DFT results

- (001)-oriented monoclinic HfO2 after surface hydroxylation (7.6 × 10¹⁴ OH/cm² in bridging sites), F atom (bonded to B; accepting an H bond from O; one of 2 alike) of intact adsorbed BF3, surface concentration Γ = 0.95 nm⁻²: PBEsol ΔSCF on r2SCAN+rVV10 geometries (remark: its lab check passed, but had no case like this) core-level F 1s binding energy (from the vacuum level of the adsorbate-free surface, calibrated to one measured line) 691.21 eV
- Al(C2H5)F adsorbed on Al/Ru-terminated RuAl(110): rev-vdW-DF2 Al-F bond length within the adsorbate 1.67 Å
- SiH2Cl2 adsorbed on Ru/Si-terminated CsCl-type RuSi(110) precovered with 16.5 Ru per nm², simulation cell of 0.97 nm² in the surface plane: r2SCAN+rVV10//rev-vdW-DF2 (remark: the same calculation in rev-vdW-DF2 missed its lab check on clean surfaces; the program warned about an electronic state; an adsorbed state may be short-lived; it may split as it lands) adsorption energy (negative if bound) -1.17 eV
- bilayer of ZrSSe (Se-Zr-S from the bottom) on ZrSSe (S-Zr-Se from the bottom) in AbC AbC stacking, stacking listed bottom to top, anions in uppercase: rev-vdW-DF2 (remark: not checked against measurements) interlayer shear mode of rigid layers 21.0 cm-1, interlayer breathing mode of rigid layers 37.0 cm-1
- N migration toward the interior of rhodium at its stepped (211) surface, most weakly bound N adatom at a coverage of 9.9 atoms/nm² (7 per cell), the rest remaining adsorbed, from its most stable surface site to its most stable subsurface site within 2.15 Å of the surface: rev-vdW-DF2 + harmonic transition-state theory (remark: not checked against measurements; metastable, as a structure with two adatoms bonded lies lower; a whole plane shifted sideways, so it may depend on the slab's size) log10 of the rate constant in s⁻¹ (200 °C) 4.4, log10 of the rate constant in s⁻¹ (300 °C) 5.9, log10 of the rate constant in s⁻¹ (400 °C) 7.0
- breaking of the In-P bond in a cluster model of InP, In(OH)2(H2O)-PH2, on reaction with HF in the aqueous phase, alternative path (not the lowest found) with the incoming ligand adding to the metal first, 4 extra explicit waters, 1 M etchant: LC-ωPBE-D3(BJ)/SMD//B3LYP-D4 (remark: this method missed its lab check; the metal has fewer neighbors than in many solids, so may react far more easily than its film; the metal may hold too few waters; ωB97M-V's barriers on metals are below measured ones) Gibbs energy barrier at 25 °C (largest rise from the reactants or any minimum reached first) 78.5 kJ/mol
- non-crystalline In2O3, O atom (bonded to 4 In; 3.20 Å from the defect) at interstitial H (charge -1; as H on metal; nearest metals In at 1.9 Å, In at 2.7 Å, In at 2.9 Å, In at 3.1 Å and In at 3.2 Å): HSE06 on r2SCAN geometries (remark: such values missed their lab check; a learned potential made the glass; usually not the lowest form at this charge) quadrupole coupling C_Q of ¹⁷O 4.34 MHz
- unpassivated diamond (100) 2×1 with symmetric dimers, surface C atom (bonded to H and 3 C; 0.1 Å above the adsorbate-free surface's top heavy atom) beside reacted Hf(NMe2)4 (split into C8H23HfN4 (on C) and H (on C)), surface concentration Γ = 0.99 nm⁻²: PBEsol ΔSCF on r2SCAN+rVV10 geometries (remark: its lab check passed, but had no case like this; other products may be lower) core-level C 1s binding energy (from the vacuum level of the adsorbate-free surface, calibrated to one measured line) 290.32 eV, core-level C 1s binding-energy shift (relative to the substrate's own line) -0.74 eV